Computed values

Calculations on the reaction Rh(cod)* → Rh* + cod* on Rh(211) (cod: 1,5-cyclooctadiene) with rev-vdW-DF2 (remark: DFT didn't follow the whole path) yield a Rh-C bond length in the transition state (breaking bond) of 3.45 Å, a TS imaginary mode frequency with a frozen slab (absolute value) of 52 cm^-1, a q_Bader(ads) at the TS of -0.19 e and a zero-point energy contribution to the forward activation barrier of -0.10 eV.
Calculations on scission of surface-bound Rh(C2H4)(CO)2 into surface-bound Rh(CO)2 and C2H4 on the Al/Rh termination of RhAl(110) with rev-vdW-DF2 yield a Rh-C bond length in the transition state (breaking bond) of 3.15 Å, a TS imaginary mode frequency with a frozen slab (absolute value) of 34 cm^-1, a q_Bader(ads) at the TS of -1.17 e and a zero-point energy contribution to the forward activation barrier of -0.07 eV.
Calculations on the reaction Rh(CH2CHCH2)3* + H* → Rh(CH2CHCH2)2* + CH3CHCH2* on Si-terminated MnP-type RhSi(011) (axes b < a < c) with rev-vdW-DF2 (remark: the saddle is only one stage's, and another may be higher; the barrier may be too low, as DFT didn't follow the whole path; DFT didn't follow the whole path) yield a Rh-C bond length in the transition state (breaking bond) of 2.95 Å, a transition-state C–H distance for the bond being formed of 1.21 Å, a TS imaginary mode frequency with a frozen slab (absolute value) of 40 cm^-1, a q_Bader(ads) at the TS of -0.50 e and a zero-point energy contribution to the forward activation barrier of 0.00 eV.